Computed values

[r2SCAN on r2SCAN+rVV10 geometries] α-cristobalite SiO2(101) with 4.9 single silanols per nm², surface O atom (bonded to 2 Si, and to Mg of the adsorbate; 1.7 Å below the adsorbate-free surface's top heavy atom) beside the adsorbed product of the step O-Mg(C5H5)* + H2O → O-Mg(OH)* + CpH (earlier: MgCp2 binds at O-H and loses Cp as CpH), coverage 0.61 per nm² (remark: the product may have lower forms): Q_Bader of O (ground state) = -1.64 e, atoms-in-molecules (AIM) charge on O with the core vacancy present and its charge counted = -0.93 e
[HSE06 ΔSCF on r2SCAN+rVV10 geometries] amorphous InGaZnO4 with 6.9 OH per nm², Si atom (in a molecule with no bond to the surface; bonded to N and 3 C) of intact adsorbed SiMe3(NMe2), coverage 0.86 per nm² (remark: its lab check passed, but had no case like this; one small patch, and a learned potential made the glass; the surface is metastable, as it has a lower form): binding energy Eb of the silicon 2p3/2 level with respect to the vacuum level of the surface without adsorbates (calibrated to one measured line) = 105.45 eV